Calculated properties

With r²SCAN, we obtain for the (001) face of Nb$_{4}$SSb$_{4}$Se$_{3}$Si$_{8}$Zr$_{4}$ (P4mm, #99) an E$_{surf}$ of 0.26 J/m^2. With GGA-PBEsol, we obtain for the (0001) face of AlO$_{3}$Ti$_{6}$ (P6$_{3}$/mmc, #194) (alternative termination) an E$_{surf}$ of 2.57 J/m^2. Calculations on the (100) face of As$_{4}$Ir$_{3}$KRu (Pma2, #28) with r²SCAN yield an E$_{surf}$ of 0.17 J/m^2. With r²SCAN, we obtain for the (310) face of Ba$_{2}$O$_{5}$Sc$_{2}$ (Ima2, #46) an E$_{surf}$ of 1.11 J/m^2. With r²SCAN, we obtain for the (10$\bar{1}$0) face of BaPt$_{5}$ (P6/mmm, #191) an E$_{surf}$ of 1.46 J/m^2. Calculations on the (101) face of SiWZr (Pnma, #62) with r²SCAN yield an E$_{surf}$ of 2.41 J/m^2. Calculations on the (001) face of Ca$_{4}$Fe$_{14}$O$_{25}$ (C2, #5) with r²SCAN+U yield an E$_{surf}$ of 1.25 J/m^2. With r²SCAN, we obtain for the (010) face of Cu$_{4}$GeS$_{6}$Si (Pc, #7) an E$_{surf}$ of 0.46 J/m^2. Calculations on the (110) face of As$_{3}$B$_{5}$S$_{3}$ (Pna2$_{1}$, #33) with r²SCAN+rVV10 (remark: may be polar) yield an E$_{surf}$ of 1.09 J/m^2. Calculations on the (111) surface of PtAlSi (Cmce) with r²SCAN yield an E$_{surf}$ of 1.39 J/m^2. Calculations on the (11-22) surface of MgWSiO6 (P312) with r²SCAN yield an E$_{surf}$ of 0.88 J/m^2. Calculations on C3 Cr1 Fe1 Ta2 (101) (Cm) with r²SCAN yield an E$_{surf}$ of 1.96 J/m^2. Calculations on the (0001) face of AlO$_{6}$V$_{3}$ (R$\bar{3}$, #148) with r²SCAN yield an E$_{surf}$ of 1.44 J/m^2. With r²SCAN+rVV10, we obtain for the (02-21) surface of Pt8Cu3Ag5 (R-3m) an E$_{surf}$ of 1.91 J/m^2. With r²SCAN, we obtain for the (0001) surface of MgHf8N8Cl8 (R-3) an E$_{surf}$ of 0.25 J/m^2. With r²SCAN, we obtain for the (11$\bar{2}$0) face of Au$_{5}$Zn (R32, #155) an E$_{surf}$ of 0.85 J/m^2.